The band of the Si-O stretch of OH bonded to Hf and Si (one mode per cell) at the reacting site after the step O-HfCl3* + MeNH2 → O-HfCl2(NHMe)* + HCl (earlier: HfCl4 binds at O-H and loses Cl as HCl) on alpha-cristobalite SiO2 (101) surface carrying 4.9 × 10¹⁴ single silanols/cm² (1.6 nm² cell) was studied in rev-vdW-DF2 (remark: the product may have lower forms), where its mean bond distance of the stretching bonds equals 1.685 angstrom.